DFT results

Calculations on the gas-phase dissociative ionization e⁻ + IrOBr4 → IrBr4 + O⁺ + 2 e⁻ with ωB97M-V//ωB97X-D3(BJ) (remark: not checked against measurements; a ground state's spin is unsure) yield a thermochemical threshold energy at 0 K of 16.67 eV.
Calculations on the gas-phase dissociative electron attachment e⁻ + GaMe2 → GaMe + CH3⁻ with ωB97M-V//ωB97X-D3(BJ) (remark: not checked against measurements) yield a thermochemical threshold energy at 0 K of 1.31 eV.
With PBE0-D3(BJ)//ωB97X-D3(BJ), we obtain for the dissociative attachment process e + IrCl3Br → Cl + IrCl2Br⁻ in the gas phase (remark: not checked against measurements; a ground state's spin is unsure) a thermochemical threshold energy at 0 K of -0.94 eV.
Calculations on the gas-phase dissociative electron attachment e⁻ + Ta(NtBu)(NH2)3 → Ta(NtBu)(NH2)2⁻ + NH2 with PBE0-D3(BJ)//ωB97X-D3(BJ) (remark: not checked against measurements) yield a thermochemical threshold energy at 0 K of 3.89 eV.
Calculations on the reaction AuBr$_3$(g) + e⁻ → AuBr$_2$⁺(g, rearranged) + Br⁻(g) + e⁻ with CCSD(T)//ωB97X-D3(BJ) (remark: not checked against measurements; a ground state's spin is unsure) yield a thermochemical threshold energy at 0 K of 7.79 eV.
Calculations on the formation of the TeI⁺/I⁻ ion pair in electron collisions with free TeI$_2$ molecules with CCSD(T)//ωB97X-D3(BJ) (remark: not checked against measurements) yield a thermochemical threshold energy at 0 K of 6.90 eV.
With r2SCAN-D4//ωB97X-D3(BJ), we obtain for the gas-phase ion-pair formation e⁻ + SnI3 → SnI2⁺ (rearranged) + I⁻ + e⁻ (remark: not checked against measurements) a thermochemical threshold energy at 0 K of 6.82 eV.
Calculations on the formation of the InBr$_2$(C$_2$H$_4$)⁺/Br⁻ ion pair in electron collisions with free InBr$_3$(C$_2$H$_4$) molecules with CCSD(T)//ωB97X-D3(BJ) (remark: not checked against measurements) yield a thermochemical threshold energy at 0 K of 7.12 eV.
With ωB97M-V//ωB97X-D3(BJ), we obtain for the gas-phase dissociative electron attachment e⁻ + Al(O)Me → AlO + CH3⁻ (remark: not checked against measurements) a thermochemical threshold energy at 0 K of 3.09 eV.
With r2SCAN-D4//ωB97X-D3(BJ), we obtain for the gas-phase dissociative electron attachment e⁻ + IrCl3(NH2) → IrCl2(NH2) + Cl⁻ (remark: not checked against measurements) a thermochemical threshold energy at 0 K of -0.85 eV.
Calculations on the gas-phase ion-pair formation e⁻ + SiH2F(NsBu2) → SiH2F⁻ + NsBu2⁺ (rearranged) + e⁻ with r2SCAN-D4//ωB97X-D3(BJ) (remark: not checked against measurements) yield a thermochemical threshold energy at 0 K of 7.12 eV.
With B2GP-PLYP-D3(BJ)//ωB97X-D3(BJ), we obtain for the gas-phase dissociative ionization e⁻ + InMe(OH2) → In(OH2) + CH3⁺ + 2 e⁻ (remark: not checked against measurements) a thermochemical threshold energy at 0 K of 12.04 eV.
Calculations on the gas-phase dissociative electron attachment e⁻ + ZrCl4(py) → ZrCl3(py) + Cl⁻ (py: pyridine) with r2SCAN-D4//ωB97X-D3(BJ) (remark: not checked against measurements) yield a thermochemical threshold energy at 0 K of 1.02 eV.
Calculations on the gas-phase dissociative ionization e⁻ + GeMeCl2 → GeMeCl + Cl⁺ + 2 e⁻ with r2SCAN-D4//ωB97X-D3(BJ) (remark: not checked against measurements) yield a thermochemical threshold energy at 0 K of 15.86 eV.
Calculations on the gas-phase ion-pair formation e⁻ + Hf(OMe)3(SMe) → Hf(OMe)2(SMe)⁺ + OCH3⁻ + e⁻ with PBE0-D3(BJ)//ωB97X-D3(BJ) (remark: not checked against measurements) yield a thermochemical threshold energy at 0 K of 9.63 eV.
With CCSD(T)//ωB97X-D3(BJ), we obtain for the process BiCl(g) + e⁻ → Bi⁺(g) + Cl(g) + 2e⁻ (remark: not checked against measurements; an atom's spin-orbit lowering may be too small) a thermochemical threshold energy at 0 K of 10.24 eV.
Calculations on the gas-phase dissociative electron attachment e⁻ + GeMe2F → GeMe2⁻ + F with PBE0-D3(BJ)//ωB97X-D3(BJ) (remark: not checked against measurements) yield a thermochemical threshold energy at 0 K of 3.77 eV.
With CCSD(T)//ωB97X-D3(BJ), we obtain for the gas-phase dissociative ionization e⁻ + GeH3(NEtMe) → GeH2(NEtMe)⁺ + H + 2 e⁻ (remark: not checked against measurements) a thermochemical threshold energy at 0 K of 9.69 eV.
Calculations on the ionizing collision of an electron with a free HfOF$_2$ molecule producing HfF$_2$ + O⁺ + 2e with B2GP-PLYP-D3(BJ)//ωB97X-D3(BJ) (remark: not checked against measurements; the spin-orbit correction may lower a closed shell slightly too much) yield a thermochemical threshold energy at 0 K of 20.56 eV.
Calculations on the gas-phase dissociative electron attachment e⁻ + C6F5 → C6F4 (SMILES Fc1c#cc(F)c(F)c1F) + F⁻ (parent molecule: pentafluorophenyl radical) with r2SCAN-D4//ωB97X-D3(BJ) (remark: not checked against measurements) yield a thermochemical threshold energy at 0 K of 0.85 eV.
Calculations on the reaction ZnF(NH$_2$)(g) + e⁻ → Zn(NH$_2$)(g) + F⁻(g) with ωB97M-V//ωB97X-D3(BJ) (remark: not checked against measurements) yield a thermochemical threshold energy at 0 K of 2.07 eV.
With PBE0-D3(BJ)//ωB97X-D3(BJ), we obtain for the ionizing collision of an electron with a free WO$_2$H molecule producing WO$_2$ + H⁺ + 2e (remark: not checked against measurements) a thermochemical threshold energy at 0 K of 16.91 eV.
Calculations on the gas-phase dissociative ionization e⁻ + V(OH)3 → V(OH)2⁺ + OH + 2 e⁻ with CCSD(T)//ωB97X-D3(BJ) (remark: not checked against measurements) yield a thermochemical threshold energy at 0 K of 11.64 eV.
With PBE0-D3(BJ)//ωB97X-D3(BJ), we obtain for the gas-phase dissociative electron attachment e⁻ + InMeEt → InEt + CH3⁻ (remark: not checked against measurements) a thermochemical threshold energy at 0 K of 1.25 eV.
Calculations on the WHCl$_3$⁻ + Cl dissociation channel of electron attachment to an isolated WHCl$_4$ molecule with r2SCAN-D4//ωB97X-D3(BJ) (remark: not checked against measurements) yield a thermochemical threshold energy at 0 K of 1.36 eV.
Calculations on the gas-phase dissociative electron attachment e⁻ + Ta(NtBu)F2 → TaF2 + NtBu⁻ with PBE0-D3(BJ)//ωB97X-D3(BJ) (remark: not checked against measurements; a ground state's spin is unsure) yield a thermochemical threshold energy at 0 K of 5.62 eV.
With B2GP-PLYP-D3(BJ)//ωB97X-D3(BJ), we obtain for the gas-phase ion-pair formation e⁻ + CH2C≡CH → CHCCH⁺ + H⁻ + e⁻ (parent molecule: propargyl radical) (remark: not checked against measurements) a thermochemical threshold energy at 0 K of 12.46 eV.
Calculations on the gas-phase dissociative ionization e⁻ + InH(OMe) → In(OMe) + H⁺ + 2 e⁻ with B2GP-PLYP-D3(BJ)//ωB97X-D3(BJ) (remark: not checked against measurements) yield a thermochemical threshold energy at 0 K of 14.30 eV.
With PBE0-D3(BJ)//ωB97X-D3(BJ), we obtain for the gas-phase dissociative electron attachment e⁻ + AlH3(SMe2) → AlH2(SMe2)⁻ + H (remark: not checked against measurements) a thermochemical threshold energy at 0 K of 2.91 eV.
With B2GP-PLYP-D3(BJ)//ωB97X-D3(BJ), we obtain for gas-phase Mo(CO)2(PF3)⁺ production via e⁻ + Mo(CO)3(PF3) → Mo(CO)2(PF3)⁺ + CO + 2e⁻ (remark: not checked against measurements) a thermochemical threshold energy at 0 K of 9.90 eV.
Calculations on the gas-phase dissociative electron attachment e⁻ + GeMe(vinyl) → Ge(vinyl) + CH3⁻ with B2GP-PLYP-D3(BJ)//ωB97X-D3(BJ) (remark: not checked against measurements) yield a thermochemical threshold energy at 0 K of 2.78 eV.
With r2SCAN-D4//ωB97X-D3(BJ), we obtain for the gas-phase dissociative ionization e⁻ + AsHF2 → AsF2 + H⁺ + 2 e⁻ (remark: not checked against measurements) a thermochemical threshold energy at 0 K of 16.37 eV.